Computed values

r2SCAN+rVV10 shifted to the HSE06 gap predicts that BiHg4Se2Cl5 (P2_1/c, monoclinic) has an onset of direct absorption at 1 per μm of 3.22 eV, a theoretical onset above band gap of 0.15 eV, an onset of direct absorption at 10 per μm of 3.58 eV, a direct absorption at 589 nm of 0.00 per μm and an efficiency of an ideal solar cell 0.5 μm thick by direct absorption of 2.6 %. r2SCAN shifted to the HSE06 gap gives K2SrCr2O8 (R-3m, rhombohedral) an onset of direct absorption at 1 per μm of 4.46 eV, a theoretical onset above band gap of 0.17 eV, an onset of direct absorption at 10 per μm of 4.54 eV, a direct absorption at 589 nm of 0.00 per μm and an efficiency of an ideal solar cell 0.5 μm thick by direct absorption of 0.0 %. r2SCAN+rVV10 shifted to the HSE06 gap predicts that C10H16O4 (P2_1, monoclinic) has an onset of direct absorption at 1 per μm of 6.08 eV, a theoretical onset above band gap of 0.11 eV, an onset of direct absorption at 10 per μm of 7.35 eV, a direct absorption at 589 nm of 0.00 per μm and an efficiency of an ideal solar cell 0.5 μm thick by direct absorption of 0.0 %. r2SCAN shifted to the HSE06 gap predicts that Ge3(PO4)F3 (P1) has an onset of direct absorption at 1 per μm of 5.58 eV, a theoretical onset above band gap of 0.26 eV, an onset of direct absorption at 10 per μm of 5.63 eV, a direct absorption at 589 nm of 0.00 per μm and an efficiency of an ideal solar cell 0.5 μm thick by direct absorption of 0.0 %.